| formula | space group | system | theory | remark | weakest principal silicon-29 hyperfine coupling [MHz] | median-magnitude eigenvalue of A(²⁹Si) [MHz] | silicon-29 hyperfine interaction along the principal axis of strongest coupling [MHz] |
|---|---|---|---|---|---|---|---|
| 4H-SiC | P63mc | P on C's site next to P on Si's site, 4H polytype, charge +1, spin 1/2, on the hexagonal site of C and the quasi-cubic site of Si, about Cs symmetry, nucleus: Si with 4 C at 1.88 to 1.89 Å, 2.77 Å from the atom with the most spin, mean of 2 alike | HSE06 hybrid DFT | this charge is never the stable one; the isotropic part lacks core polarization | -14.4 | -14.8 | -18.0 |